the reaction Si(CH3)(N(C(CH3)(NCH3))(CH3))* → Me-amd* + SiCH3* on Co(0001) (Me-amd: N,N'-dimethylacetamidinate) was studied in harmonic transition-state theory on rev-vdW-DF2 (remark: this method missed its lab check on barriers), where its log10(k1/s⁻¹), forward step, T = 200 °C equals 11.1, its log10(k1/s⁻¹), forward step, T = 300 °C equals 11.5, its log10(k1/s⁻¹), forward step, T = 400 °C equals 11.7 and its log10 of the backward rate constant in site⁻¹ s⁻¹ at 300 °C and unit coverages equals 9.0.